Simulation summary

We ran DFT-r2SCAN on the coherent twin interface on the (111) plane in cubic indium arsenide in F4̄3m, #216 (rotation twin) and found that its expansion normal to the fault plane is 0.005 Å and its change in electron potential energy across the fault in the direction of the cation face is 0.012 eV.
We ran RPBE + Boltzmann transport with electron-phonon scattering on B2 LuMg in Pm-3m (remark: the same calculation in r2SCAN missed its lab check on Hall coefficients for a constant mean free path) and found that its ordinary Hall coefficient R0 in the weak-field limit at 295 K (negative for electron-like carriers) is -1.61 ×10⁻¹⁰ m³/C and its phonon-limited μH(295 K) is 7.9 cm² V⁻¹ s⁻¹.
We ran ωB97M-V//ωB97X-D3(BJ) on the gas-phase dissociation BMe3(NH3) → BMe3 + NH3 (remark: not checked against measurements) and found that its D_0 is 0.51 eV.
We ran DFT-r2SCAN on an In atom (bonded to 6 O at 2.08 to 2.42 Å) in amorphous In-Ga-Zn-O (In:Ga:Zn = 3:2:1) (defect-free, melt-quenched sample 1) (remark: such values missed their lab check, which had only other elements; a learned potential made the glass) and found that its quadrupole coupling constant C_Q of ¹¹⁵In is -166 MHz and its quadrupole asymmetry parameter η is 0.44.
When an O atom (bonded to 3 In at 2.04 to 2.12 Å) in amorphous In-Ga-Zn-O (In:Ga:Zn = 5:1:3) (defect-free, melt-quenched sample 2) is calculated with HSE06 on r2SCAN geometries (remark: such values missed their lab check; a learned potential made the glass), the C_Q (e²qQ/h) of ¹⁷O is 5.14 MHz.
When Si₂H₆* dissociation to 2 SiH₃* on the Si termination of Mo₃Si(110) is calculated with RPBE//rev-vdW-DF2 (remark: an adsorbate has partly split; an earlier saddle may be higher), the reaction barrier measured from the adsorbed reactant is 0.11 eV.
We ran harmonic transition-state theory on RPBE//rev-vdW-DF2 on the reaction Mo(CH₃)I₃* + H* → MoI₃* + CH₄* on the Mo(110) surface (remark: the path may rise further; only an estimate, as no saddle converged) and found that its log10 of the forward rate coefficient in s⁻¹ per surface site at 200 °C, for unit coverages of the reactants is 5.1, its log10 of the forward rate coefficient in s⁻¹ per surface site at 300 °C, for unit coverages of the reactants is 6.6 and its log10 of the forward rate coefficient in s⁻¹ per surface site at 400 °C, for unit coverages of the reactants is 7.6.
We ran transition-state theory on HSE06-D3(BJ)//r2SCAN+rVV10 on the reaction SiH3CH3(g) → SiH2CH3* + H* (dissociative adsorption; SiH2CH3 goes to the Ge atom and H to the Si atom) at neighbouring atoms of two dimers in one row (bare Si and bare Ge) on 2×1-reconstructed clean Si(001) (2.36 nm² supercell) (remark: r2SCAN+rVV10 missed its lab check on barriers; a state with two lone dangling bonds may have a lower, spin-polarized form) and found that its log10(rate/s⁻¹) per free site from the gas at 1 Torr, 400 °C is 1.9, its log10(rate/s⁻¹) per free site from the gas at 1 Torr, 600 °C is 2.0, its log10(rate/s⁻¹) per free site from the gas at 1 Torr, 800 °C is 2.0, its log10(rate/s⁻¹) per free site from the gas at 1 Torr, 1000 °C is 2.1, its log10(k/s⁻¹) from the adsorbed state at 400 °C is 7.7 and its log10(k/s⁻¹) from the adsorbed state at 600 °C is 8.7.
When TiCp2 adsorbed on N/Ti-terminated TiN(100) is calculated with rev-vdW-DF2 (remark: this method missed its lab check), the E_f [reference phases: Ti(s), CH₄(g), H₂(g)] is 9.66 eV.
When tetragonal P42/nmc ZrO₂ with Al and Mo substituting 12.5% and 6.25% of the cations, respectively (unstressed, disorder represented by a single Zr₂₆Al₄Mo₂O₆₄ quasirandom cell) is calculated with r2SCAN+rVV10 (remark: not checked against measurements; the tetragonal cell is distorted, and is tetragonal only on average), the ε∞ (mean) is 5.01.
We ran B2GP-PLYP-D3(BJ)//ωB97X-D3(BJ) on the dissociation of AlH₂Cl into AlHCl and H in the gas phase (remark: not checked against measurements) and found that its D_0 is 3.47 eV.
When the gas-phase reaction BiCl2(OMe) → BiCl2 + OMe is calculated with ωB97M-V//PBE0-D3(BJ) (remark: not checked against measurements), the bond strength as the dissociation enthalpy at T = 298 K is 245.7 kJ mol⁻¹, the ΔG (298 K, 1 bar) is 197 kJ mol⁻¹, the ΔG (500 K, 1 bar) is 162 kJ mol⁻¹ and the ΔG (700 K, 1 bar) is 128 kJ mol⁻¹.
We ran HSE06 ΔSCF on r2SCAN geometries on Al on Si's site next to As on Si's site in alpha-quartz SiO2 in P3221 (charge 0, atom: Al with 4 O at 1.71 to 1.81 Å, part of the defect) (remark: such values missed their lab check, which had only other elements) and found that its ΔEB(Al 2p) relative to Al_Si (q = -1) is 1.31 eV.
We ran DFT-r2SCAN on P substituting for O in monoclinic hafnium oxide in P2₁/c, #14 (oxygen site having 3 hafnium neighbours, mean distance 2.08 Å, excess of spin-up over spin-down worth 0 μB at charge +5 and 1 μB at charge +4, charge +4 relaxed to a metastable form) (remark: it has rearranged away from the named sites; one charge is never the lowest (negative U); such energies were too low in their lab check) and found that its vertical photoluminescence energy for electron capture at charge +5 is 1.11 eV.
We ran PBE0-D3(BJ)//ωB97X-D3(BJ) on the gas-phase protolysis Mo(CH2CHCH2)Cp(CO)2 + N2H4 → Mo(NH2NH)Cp(CO)2 + CH3CHCH2 (remark: the same calculation in ωB97M-V missed its lab check on transition metals' reaction enthalpies) and found that its ΔH of reaction at 298 K is 17.1 kJ mol⁻¹.
When an inhibitor layer of isopropanol (bound by iPrOH → C3H7O* + ½ H2) on bare tungsten(110) (surface cell area 1.48 nm²) is calculated with rev-vdW-DF2//r2SCAN+rVV10 (remark: r2SCAN+rVV10 missed its lab check on layers' densities and losses), the saturation uptake per unit area, until sites run out or further molecules gain over 1.3 eV less than the first is 4.0 molecules per nm².
When the reaction Mg-O + H2O → Mg-OH + H-O of one molecule with one Mg-O bond in glassy CaMgSi₂O₆ (at one 1.91 Å bond picked as typical, with the attacked Mg bonded to 4 O, and the leaving O to 1 Si, 1 Mg and 1 Ca at angles of 98° and 142° to the bond) is calculated with r2SCAN+rVV10 (remark: not checked against measurements; a learned potential made the glass; other bonds change too; the search is unsure in glasses with a metal), the initial-state energy (molecule next to the bond) referenced to the free gas and the bare glass is -0.03 eV.
When gaseous RuH(PF3)3⁻ (anion of: hydridotris(trifluorophosphine)ruthenium) is calculated with ωB97M-V//ωB97X-D3(BJ), the lowest-energy spin multiplicity is 1.
We ran r2SCAN-D4//ωB97X-D3(BJ) on the dissociation of IrCl(CO) into Ir(CO) and Cl in the gas phase (remark: not checked against measurements) and found that its D_0 is 3.52 eV.
When an O atom (neighbours Ga at 1.78 Å (which has 4 O), Ga at 1.91 Å (5 O), In at 2.15 Å (6 O)) in amorphous In-Ga-Zn-O (In:Ga:Zn = 2:1:2) (defect-free, melt-quenched sample 4) is calculated with LAK ΔSCF on r2SCAN geometries (remark: not checked against measurements; a learned potential made the glass), the O 1s core-level shift (CLS) from the mean O binding energy in the pristine film is -0.10 eV.
When a Ga atom (bonded to 4 O; 1.90 Å from the defect) at an O vacancy (charge +2; the missing O was bonded to 3 Ga; nearest metals Ga at 1.9 Å, Ga at 1.9 Å, Ga at 2.4 Å, Zn at 2.7 Å and Zn at 3.1 Å) in amorphous In-Ga-Zn oxide (In:Ga:Zn = 1:3:2) is calculated with DFT-r2SCAN (remark: such values missed their lab check; a learned potential made the glass), the ⁷¹Ga NMR quadrupolar coupling parameter C_Q is 26.0 MHz and the quadrupole asymmetry parameter η is 0.38.
When an O atom (of a hydroxyl; neighbours In at 2.13 Å (which has 6 O), Zn at 2.29 Å (5 O), In at 2.35 Å (6 O); H at 1.002 Å; 1.0 Å from the defect) at interstitial H (charge -1; as a hydroxyl; nearest metals Ga at 2.4 Å, Zn at 2.6 Å, Ga at 2.6 Å, In at 2.7 Å and In at 2.9 Å) in amorphous InGaZnO4 (cooled at 3 K/ps) is calculated with HSE06 ΔSCF on r2SCAN geometries (remark: a learned potential made the glass; metals trap two of the electrons, and in HSE06 such forms are almost never as stable as charge +1; includes a lasting rearrangement of the glass; without the cell's charged background, about 0.2 eV higher per unit of positive charge), the O 1s core-level shift (CLS) from the mean O binding energy in the pristine film is 0.36 eV.
We ran DFT-r2SCAN on antipolar Pbca Hf₀.₅Zr₀.₅O₂ co-doped with 6.25% Y and 3.12% Ce on the cation sublattice and charge-compensated by 1.56% vacancies on the O sublattice (unstressed, disorder represented by a single Zr₁₅Hf₁₄Y₂CeO₆₃ quasirandom cell) and found that its shortest pseudocubic lattice parameter is 5.061 Å, its intermediate pseudocubic lattice parameter is 5.121 Å and its longest pseudocubic lattice parameter is 5.265 Å.
We ran DFT (LDA) on polar orthorhombic (Pca21) Hf₀.₅Zr₀.₅O₂ with Gd on 6.25% of the cation sites and Ta on 6.25% of the cation sites (stress-free cell, one SQS of composition Hf₁₄Zr₁₄Gd₂Ta₂O₆₄, uniform +P to -P reversal, polar ↔ spacer layers) (remark: not checked against measurements) and found that its energy difference between the reversed and initial states at fixed dopant positions is -2.6 meV per formula unit and its spontaneous polarization Ps (half the switched charge along c) is 56.1 μC/cm².